Computed values

Calculations on a pair made of a calcium-for-hafnium substitution and fluorine at an interstitial site (Ca(Hf)–F(i)) in m-HfO2 (in the q = -3 charge state) with DFT-r2SCAN (remark: such values missed their lab check) yield an initial-state O 1s core-level binding-energy shift relative to the perfect crystal (single atom 3.1 Å from the defect center, lower value of the 2 inequivalent sites at that distance) of -0.96 eV, an O 1s BE(defective) − BE(pristine), initial state only, single atom, higher-valued of 2 kinds of site at 3.1 Å from the defect centre of -0.62 eV, an initial-state O 1s core-level binding-energy shift relative to the perfect crystal (single atom 3.3 Å from the defect center, lower value of the 2 inequivalent sites at that distance) of -0.90 eV, an O 1s BE(defective) − BE(pristine), initial state only, single atom, higher-valued of 2 kinds of site at 3.3 Å from the defect centre of -0.64 eV, an initial-state O 1s core-level binding-energy shift relative to the perfect crystal (single atom 3.6 Å from the defect center, lower value of the 2 inequivalent sites at that distance) of -1.01 eV and an O 1s BE(defective) − BE(pristine), initial state only, single atom, higher-valued of 2 kinds of site at 3.6 Å from the defect centre of -0.73 eV.